First-principles data

* CO2 adsorbed on Mo(321): detailed balance with unit sticking on rev-vdW-DF2 (remark: this method missed its lab check on binding energies) log10 of the desorption rate constant in s⁻¹ (200 °C) -5.6, log10 of the desorption rate constant in s⁻¹ (300 °C) -1.8, log10 of the desorption rate constant in s⁻¹ (400 °C) 0.9